Simulation summary

GGA-PBEsol gives the neutral germanium vacancy in beta-Ge₃N₄ in P6₃/m (supercell size: 28 atoms) a mean outward shift of the defect site's first shell of neighbours of 0.005 Å and a largest shift of a host atom of 0.372 Å. GGA-PBEsol predicts that the neutral oxygen vacancy (4-fold site) in m-HfO₂ (supercell size: 24 atoms) has a mean outward shift of the defect site's first shell of neighbours of -0.003 Å and a largest shift of a host atom of 0.048 Å. r²SCAN gives a neutral Na vacancy (20-fold site) in NaPt3B in P6/mmm (30-atom cell) a mean outward shift of the defect site's first shell of neighbours of -0.029 Å and a largest shift of a host atom of 0.347 Å. GGA-PBEsol gives a neutral Hf-on-Zr antisite in HfZr2TiO8 in I-42m (24-atom cell) a mean outward shift of the defect site's first shell of neighbours of -0.007 Å and a largest shift of a host atom of 0.010 Å. PBE+D3(BJ) predicts that neutral antisite tantalum on the tellurium sublattice (site 1 of 3) in TaMo₃S₅Te₃ in Pm (supercell size: 24 atoms) has a mean outward shift of the defect site's first shell of neighbours of -0.121 Å and a largest shift of a host atom of 0.285 Å. GGA-PBE gives a neutral I-on-Cl antisite in Li2ClI in R-3m (28-atom cell) a mean outward shift of the defect site's first shell of neighbours of 0.181 Å and a largest shift of a host atom of 0.189 Å. GGA-PBE gives the neutral tellurium vacancy (site 1 of 5) in Mg₃Cd₃SeTe₅ in P3m1 (supercell size: 36 atoms) a mean outward shift of the defect site's first shell of neighbours of -0.446 Å and a largest shift of a host atom of 1.107 Å. r²SCAN predicts that the neutral nitrogen vacancy in TaNbCN in R3m (supercell size: 28 atoms) has a mean outward shift of the defect site's first shell of neighbours of -0.050 Å and a largest shift of a host atom of 0.083 Å. PBE+D3(BJ) gives neutral antisite hafnium on the zirconium sublattice in Hf₂ZrSe₆ in P-3m1 (supercell size: 36 atoms) a mean outward shift of the defect site's first shell of neighbours of -0.017 Å and a largest shift of a host atom of 0.018 Å. GGA-PBEsol predicts that the neutral molybdenum vacancy in TaMoN₂ in P-6m2 (supercell size: 36 atoms) has a mean outward shift of the defect site's first shell of neighbours of 0.054 Å and a largest shift of a host atom of 0.124 Å. GGA-PBE predicts that the neutral chlorine vacancy (6-fold site) in Li₆ZnCl₈ in Fm-3m (supercell size: 30 atoms) has a mean outward shift of the defect site's first shell of neighbours of -0.011 Å and a largest shift of a host atom of 0.020 Å. r²SCAN predicts that a neutral In vacancy (next to 3 In and 3 Te) in In4Te3 in R-3m (28-atom cell) has a mean outward shift of the defect site's first shell of neighbours of 0.073 Å and a largest shift of a host atom of 0.200 Å. r²SCAN predicts that the neutral magnesium vacancy (next to 1 S and 3 Se) in Mg₂SSe in R3m (supercell size: 32 atoms) has a mean outward shift of the defect site's first shell of neighbours of 0.168 Å and a largest shift of a host atom of 0.268 Å. r²SCAN predicts that the neutral hafnium vacancy (site 3 of 3) in HfZrN₂ in Pm (supercell size: 24 atoms) has a mean outward shift of the defect site's first shell of neighbours of 0.122 Å and a largest shift of a host atom of 0.131 Å. r²SCAN gives a neutral O vacancy in NiO in P42/mmc (32-atom cell) a mean outward shift of the defect site's first shell of neighbours of -0.117 Å and a largest shift of a host atom of 0.122 Å. GGA-PBE gives neutral antisite tantalum on the niobium sublattice in Li₂TaNbO₆ in R3 (supercell size: 40 atoms) a mean outward shift of the defect site's first shell of neighbours of 0.001 Å and a largest shift of a host atom of 0.040 Å. GGA-PBE predicts that a neutral O vacancy (4-fold site) in Bi2RuFeO6 in R3 (30-atom cell) (remark: not the ground state; doubtful) has a mean outward shift of the defect site's first shell of neighbours of -0.167 Å and a largest shift of a host atom of 0.365 Å. GGA-PBEsol gives a neutral Se vacancy in wurtzite ZnSe in P63mc (36-atom cell) a mean outward shift of the defect site's first shell of neighbours of -0.314 Å and a largest shift of a host atom of 0.736 Å. r²SCAN predicts that neutral antisite carbon on the nitrogen sublattice in Zr₃CN in R-3 (supercell size: 30 atoms) has a mean outward shift of the defect site's first shell of neighbours of 0.017 Å and a largest shift of a host atom of 0.028 Å. GGA-PBEsol gives neutral antisite chromium on the magnesium sublattice in MgCr₂O₄ in I4₁/amd (supercell size: 28 atoms) a mean outward shift of the defect site's first shell of neighbours of -0.015 Å and a largest shift of a host atom of 0.064 Å. PBE+D3(BJ) gives the neutral sulfur vacancy in 1T-TiS₂ (+3% biaxial strain in the (0001) plane, 27-atom supercell) a mean outward shift of the defect site's first shell of neighbours of 0.320 Å and a largest shift of a host atom of 0.324 Å. GGA-PBEsol gives the neutral cadmium vacancy (site 2 of 2) in MgCd₂ZnO₄ in Pm (supercell size: 32 atoms) a mean outward shift of the defect site's first shell of neighbours of 0.204 Å and a largest shift of a host atom of 0.482 Å. GGA-PBEsol gives a neutral N vacancy (site 1 of 2) in Nb4CN2 in I-4m2 (35-atom cell) a mean outward shift of the defect site's first shell of neighbours of 0.037 Å and a largest shift of a host atom of 0.040 Å. LDA gives a neutral Ga vacancy (next to 2 As and 2 Sb) in Ga2SbAs in P-4m2 (24-atom cell) a mean outward shift of the defect site's first shell of neighbours of -0.430 Å and a largest shift of a host atom of 0.571 Å.